{"compound": "TaTe4I", "space_group": "P-1", "system": "P substituting for Te (site 3 of 4), 12.5% P", "method": "r2SCAN+D3(BJ)", "lattice parameter a [Å]": 6.802, "b-axis lattice constant [Å]": 8.488, "c [Å]": 7.633, "average of the 4 shortest interatomic distances from the doping site [Å]": 2.694, "change in cell volume per atom [%]": -2.749}
{"compound": "BaFe2O8P2", "space_group": "R-3", "system": "phosphorus-site tin, 25% Sn-doped", "method": "DFT (r2SCAN)", "lattice parameter a [Å]": 4.924, "c [Å]": 24.33, "average of the 4 shortest interatomic distances from the doping site [Å]": 1.948, "change in cell volume per atom [%]": 6.635}
{"compound": "dinickel boride (Ni2B)", "space_group": "I4/mcm", "system": "nickel-site tantalum, substituted fraction x = 1/16", "method": "DFT (r2SCAN)", "lattice parameter a [Å]": 5.005, "c [Å]": 4.258, "average of the 15 shortest interatomic distances from the doping site [Å]": 2.529, "change in cell volume per atom [%]": 4.207}
{"compound": "GeTh", "space_group": "Fm-3m", "system": "germanium-site gallium, substituted fraction x = 1/16", "method": "DFT (r2SCAN)", "lattice parameter a [Å]": 6.090, "average of the 6 shortest interatomic distances from the doping site [Å]": 3.069, "change in cell volume per atom [%]": -0.004}
{"compound": "Cd3Hg3S2Te4", "space_group": "Pm", "system": "tellurium-site chlorine (site 3 of 4), substituted fraction x = 1/8", "method": "DFT (r2SCAN)", "lattice parameter a [Å]": 7.773, "b-axis lattice constant [Å]": 4.499, "c [Å]": 11.02, "average of the 4 shortest interatomic distances from the doping site [Å]": 2.977, "change in cell volume per atom [%]": 0.102}
{"compound": "Ni12Pt2Si7", "space_group": "P-6", "method": "DFT (r2SCAN)", "lattice parameter a [Å]": 9.899, "c [Å]": 2.786}
{"compound": "InLaPo2", "space_group": "Amm2", "system": "indium-site thallium, substituted fraction x = 1/6", "method": "DFT (r2SCAN)", "lattice parameter a [Å]": 4.798, "b-axis lattice constant [Å]": 4.561, "c [Å]": 12.40, "average of the 7 shortest interatomic distances from the doping site [Å]": 3.324, "change in cell volume per atom [%]": 0.408}
{"compound": "Ca2AgO6At", "space_group": "R3", "method": "DFT (r2SCAN)", "lattice parameter a [Å]": 5.785, "c [Å]": 14.87}
{"compound": "Cu6Ta7", "space_group": "R-3m", "method": "DFT (r2SCAN)", "lattice parameter a [Å]": 4.958, "c [Å]": 27.29}
{"compound": "Zr3Rh2PdAl3", "space_group": "P31m", "system": "Pt substituting for Rh, 1 in 6", "method": "DFT (r2SCAN)", "lattice parameter a [Å]": 7.233, "c [Å]": 3.454, "average of the 9 shortest interatomic distances from the doping site [Å]": 2.790, "change in cell volume per atom [%]": 0.440}
{"compound": "cubic perovskite BaMoO3", "space_group": "Pm-3m", "system": "Sc substituting for Ba, 25% Sc", "method": "DFT (r2SCAN)", "remark": "doubtful: the cell's symmetry or starting geometry may have kept it from a lower structure", "lattice parameter a [Å]": 4.002, "average of the 12 shortest interatomic distances from the doping site [Å]": 2.761, "change in cell volume per atom [%]": -2.705}
{"compound": "post-perovskite CoF3Na", "system": "fluorine-site oxygen (site 1 of 2), substituted fraction x = 1/18", "method": "hybrid DFT (HSE06)", "lattice parameter a [Å]": 3.079, "b-axis lattice constant [Å]": 10.18, "c [Å]": 7.377, "average of the 2 shortest interatomic distances from the doping site [Å]": 1.827}
{"compound": "Ag5MgSr", "system": "(100) slab, film thickness ~7 Å", "method": "DFT-PBEsol", "lattice parameter a [Å]": 5.421, "b-axis lattice constant [Å]": 7.183, "average nearest-neighbor distance [Å]": 2.798, "thickness d from the bottommost to the topmost atom [Å]": 6.125}
{"compound": "AlCNZr3", "space_group": "P-3m1", "system": "zirconium-site tin (next to 3 C), substituted fraction x = 1/18", "method": "DFT (r2SCAN)", "lattice parameter a [Å]": 3.275, "c [Å]": 19.91, "average of the 3 shortest interatomic distances from the doping site [Å]": 2.396, "change in cell volume per atom [%]": -0.276}
{"compound": "Ti5Si3", "space_group": "P63/mcm", "system": "Re substituting for Si, 1 in 12", "method": "DFT (r2SCAN)", "lattice parameter a [Å]": 7.461, "c [Å]": 5.134, "average of the 11 shortest interatomic distances from the doping site [Å]": 2.695, "change in cell volume per atom [%]": 0.826}
{"compound": "hexagonal Ni3Sn", "system": "tin-site gold, substituted fraction x = 1/6", "method": "DFT (r2SCAN)", "lattice parameter a [Å]": 5.241, "c [Å]": 4.197, "average of the 12 shortest interatomic distances from the doping site [Å]": 2.623, "change in cell volume per atom [%]": -0.438}